Calculated properties

| Compound | Case | Method | Remark | (-1/-2) charge transition level above the VBM at -1.5% hydrostatic volume change [eV] | (-1/-2) charge transition level above the VBM at +1.5% hydrostatic volume change [eV] | ε(-1/-2) − E$_{VBM}$ at -2% biaxial (001) strain [eV] | ε(-1/-2) − E$_{VBM}$ at +2% biaxial (001) strain [eV] | Fermi level above E$_V$ at which the stable charge state changes between -1 and -2, for the lowest-energy defect orientation at -1% strain under uniaxial stress along [100] [eV] | Fermi level above E$_V$ at which the stable charge state changes between -1 and -2, for the lowest-energy defect orientation at +1% strain under uniaxial stress along [100] [eV] |
|---|---|---|---|---|---|---|---|---|---|
| 4H-CSi | P–vacancy defect pair (P$_{Si}$–V$_{Si}$), in its lowest form at each charge | DFT-HSE06 | not checked against measurements | 2.380 | 2.333 | 2.315 | 2.229 | 2.288 | 2.299 |